Crystal & Space group & Case & Method & Result \\
\hline
Be3Ga & P-6m2 & neutral Ga-site vacancy, 48-atom cell & GGA-PBEsol & mean outward relaxation of the nearest neighbours around the defect -0.107 Å; largest host-atom relaxation distance 0.108 Å \\
4H-Ge & P63/mmc & (10-10) surface, 10.4 Å film, hydrogen-capped & r²SCAN & distance between the slab's top and bottom atomic planes, not counting H 9.118 Å; minimum pair distance r_min (H atoms omitted) 2.436 Å \\